Simulation summary

Within LAK on r²SCAN geometries, an O atom (neighbours Ga at 1.83 Å (which has 3 O), Zn at 2.03 Å (5 O), In at 2.20 Å (6 O), In at 2.64 Å (6 O); 2.82 Å from the defect) at an O vacancy (charge +1; the missing O was bonded to 2 In, 1 Ga and 1 Zn; nearest metals Ga at 1.9 Å, In at 2.4 Å, In at 2.5 Å, Zn at 2.5 Å and In at 3.6 Å) in amorphous In-Ga-Zn oxide (In:Ga:Zn = 3:1:1) (remark: not checked against measurements; a learned potential made the glass; it may ionize in a larger cell; this form is never the stable one in HSE06) is found to have a ¹⁷O a_iso of -51.2 MHz, a ¹⁷O hyperfine principal value (smallest in magnitude) of -43.3 MHz, a principal ¹⁷O HFCC (middle in magnitude) of -43.6 MHz and a largest-magnitude ¹⁷O A-tensor principal component of -66.8 MHz.